cubic AlN (F-43m) | r2SCAN | energy relative to the P63/mmc structure: -95.60 meV/atom
rhombohedral GaS (R-3m) | r2SCAN+D3(BJ) | energy relative to the P63/mmc structure: 4.83 meV/atom
C (P43212) | SCC-DFTB (tight binding) | energy relative to the P63/mmc structure: 1021 meV/atom
alpha-NaS (P-62m) | LDA (remark: doubtful: it includes the strain energy of another functional's geometry) | energy relative to the P63/mmc structure: -0.09 meV/atom
tetragonal Ge (P43212) | r2SCAN (remark: doubtful: it includes the strain energy of another functional's geometry) | energy relative to the P63/mmc structure: 167.0 meV/atom
cubic TaCu (Pm-3m) | revPBE | energy relative to the P63/mmc structure: -409.1 meV/atom
orthorhombic Cu (Cmcm) | PBE+D3(BJ) (remark: doubtful: it includes the strain energy of another functional's geometry) | energy relative to the P63/mmc structure: 162.3 meV/atom
cubic BN | r2SCAN+rVV10 (remark: doubtful: it includes the strain energy of another functional's geometry) | energy relative to the P63/mmc structure: 21.78 meV/atom